Computed values

## V_O near the a-Al₂O₃/a-In₃GaZn₂O₈ interface, 5.2 Å into the amorphous Al2O3 from interface 1, at a site bonded to 4 Al
hybrid DFT (HSE06) results
remark: one site in one model; one charge is only metastable; this method missed its lab check
thermodynamic charge-state transition energy (+1/0) measured from the valence band top of amorphous In₃GaZn₂O₈: 3.16 eV
energy from the +1/0 transition level up to the amorphous In₃GaZn₂O₈ CBM: -0.90 eV
thermodynamic charge-state transition energy (+1/0) measured from the valence band top of amorphous Al₂O₃: 3.25 eV
energy from the +1/0 transition level up to the amorphous Al₂O₃ CBM: 2.19 eV